| Formula | Symmetry | Case | Theory | Remark | Result |
|---|---|---|---|---|---|
| RuAl2 | I4/mmm | - | revTPSS | - | average volume per atom 13.7 Å3/atom |
| TiMo₃ | Fm-3m, no. 225 | under biaxial strain of +2% in the (111) plane | r2SCAN | - | a-axis lattice constant 6.336 Å; density 8.777 g/cm^3; average nearest-neighbor distance 2.666 Å; shortest Ti–neighbor distance in the first coordination shell 2.668 Å; longest Ti–X distance (X = first-shell neighbor) 2.768 Å; (111) out-of-plane strain -2.192 % |
| O | P4₂/mnm, no. 136 | - | LDA | - | largest local spin magnetic moment μ_spin 0.622 Bohr magnetons |
| Ba₂Bi₂O₅ | Ima2, no. 46 | (001) plane strained biaxially by -4.5%, remaining dimensions unchanged | HSE06 | doubtful: two programs disagree under PBEsol | calculated band gap 2.02 eV |
| PdPtB | Fdd2 | - | PBEsol | - | average volume per atom 12.7 Å3/atom |
| FeSbO₄ | I4₁md, no. 109 | - | HSE06 | - | me* 0.41 mₑ |
| Nb2Mn4GeSi | P4/mmm | - | HSE06 | - | net spin moment 0.21 μ_B/atom |
| Au₆CdPb | Pmm2, no. 25 | - | HSE06 | - | Debye temperature from elastic constants 119.7 K |